ordered Cs0.25Rb0.75Hg (P1) was studied in PET-MAD-S 1.6 (machine-learned potential), where its enthalpy of formation equals -0.23 eV atom⁻¹.
Within optB88-vdW, BaMn2Al9 (P6/mmm) (remark: doubtful: it includes the strain energy of another functional's geometry) is found to have an enthalpy of formation of -0.29 eV atom⁻¹.
Within DFT-HSE06, Ti3Co2Ga3 (P-62m) (remark: doubtful: it includes the strain energy of another functional's geometry) is found to have an enthalpy of formation of -0.40 eV atom⁻¹.
chalcopyrite AgInS2 was studied in BEEF-vdW, where its enthalpy of formation equals -0.48 eV atom⁻¹.
Cu2SiS3 (Fdd2) was studied in r2SCAN+D3(BJ)-ATM (remark: doubtful: it includes the strain energy of another functional's geometry), where its enthalpy of formation equals -0.60 eV atom⁻¹.
Within HSE06+D3(BJ), SbSe (C2/m) (remark: doubtful: it includes the strain energy of another functional's geometry) is found to have an enthalpy of formation of -0.12 eV atom⁻¹.
Within DFT-PBEsol, La2Pt2Mg (P4/mbm) is found to have an enthalpy of formation of -0.94 eV atom⁻¹.
Within SevenNet-0 (machine-learned potential), CsRb3Cd4O2Se4 (P1) is found to have an enthalpy of formation of -0.99 eV atom⁻¹.
Cu2HgGeS2Se2 (Fmm2) was studied in DFT (LDA) (remark: doubtful: it includes the strain energy of another functional's geometry), where its enthalpy of formation equals -0.32 eV atom⁻¹.
La4AgAu3 (Pm) was studied in rMS-RPBEl (remark: doubtful: it includes the strain energy of another functional's geometry), where its enthalpy of formation equals -0.73 eV atom⁻¹.
Rb2HgGeSe4 (I-4) was studied in PET-OMat-S (machine-learned potential), where its enthalpy of formation equals -0.70 eV atom⁻¹.
La2PtSe (R-3m) was studied in DFT-r2SCAN, where its enthalpy of formation equals -1.73 eV atom⁻¹.
Y2RhGa3 (P63/mmc) was studied in DFT-PBEsol, where its enthalpy of formation equals -0.78 eV atom⁻¹.
Within DFT-PBEsol, Rb2SrSn2Se4 (C2/m) is found to have an enthalpy of formation of -1.06 eV atom⁻¹.
Within SOGGA, TaTiNi10 (C2/m) is found to have an enthalpy of formation of -0.28 eV atom⁻¹.
Within WC, W3Sn (Pm-3n) is found to have an enthalpy of formation of 0.33 eV atom⁻¹.
Ca2Mg2Cu (R-3m) was studied in BLYP (remark: doubtful: it includes the strain energy of another functional's geometry), where its enthalpy of formation equals -0.15 eV atom⁻¹.
HfMoCN (P31m) was studied in DFT (LDA) (remark: doubtful: it includes the strain energy of another functional's geometry), where its enthalpy of formation equals -0.73 eV atom⁻¹.
HfCoAs (Pnma) was studied in DFT-PBEsol, where its enthalpy of formation equals -0.89 eV atom⁻¹.
Y5TeSe5 (C2/m) was studied in DFT-PBEsol, where its enthalpy of formation equals -1.80 eV atom⁻¹.
CaGa2Al (Pnma) was studied in DFT-PBEsol, where its enthalpy of formation equals -0.42 eV atom⁻¹.
Within DFT-r2SCAN, BaMgIn2Ga2 (P-3m1) is found to have an enthalpy of formation of -0.35 eV atom⁻¹.
Sn3P2Se6 (P-3) was studied in DFT-PBEsol, where its enthalpy of formation equals -0.20 eV atom⁻¹.
ordered CuAlSTe0.75Se0.25 (Pm) was studied in DFT-r2SCAN, where its enthalpy of formation equals -0.65 eV atom⁻¹.